Computed values

Crystal & Space group & Theory & ρ$_{calc}$ [g/cm³] & Mean NN distance [Å] & a [Å] & Cell length b [Å] & Lattice constant c [Å] & ∠(a, c) of the conventional cell [°] \\
\hline
LaYTa$_2$O$_8$ (lanthanum yttrium tantalum oxide) & C2, #5 & HSE06 & 7.649 & 1.969 & 7.092 & 11.21 & 5.098 & 129.7 \\